Computed values

When P63/m Nb3S4(10-10) on I4mm Pb2ZrTiO6(100) [perovskite (110)] is calculated with r2SCAN+rVV10 with HSE06 band edges (remark: this method failed a lab check: a barrier's change between two metals on one substrate), the electron barrier is 0.52 eV and the hole barrier is 2.59 eV.